{"formula": "wurtzite AlN", "sg": "P63mc", "case": "Zr on Al's site next to interstitial H, charge 0", "xc": "DFT-r2SCAN", "remark": "such values missed their lab check", "initial-state N 1s core-level binding-energy shift relative to the perfect crystal, averaged over 2 atoms 4.1 Å from the defect center [eV]": -0.15}